N2Sc7Sn3 in I4/mmm
functional: r2SCAN
width of the hyperbolic range of photon energy: 0.00 eV
chroma C*: 4
lightness L*: 72.2
redness a*: 1
yellowness b*: 4
least plasma energy over polarisations: 1.47 eV

In8Te in I4/mmm
functional: r2SCAN
width of the hyperbolic range of photon energy: 0.00 eV
chroma C*: 3
lightness L*: 93.1
redness a*: 1
yellowness b*: 2
least plasma energy over polarisations: 6.02 eV

BiNi6Sc12 in R-3
functional: r2SCAN
width of the hyperbolic range of photon energy: 0.00 eV
chroma C*: 5
lightness L*: 78
redness a*: -3
yellowness b*: 4
least plasma energy over polarisations: 1.39 eV

C3Nb2V2 in C2/m
functional: r2SCAN
width of the hyperbolic range of photon energy: 0.00 eV
chroma C*: 4
lightness L*: 77
redness a*: 3
yellowness b*: 2.6
least plasma energy over polarisations: 3.62 eV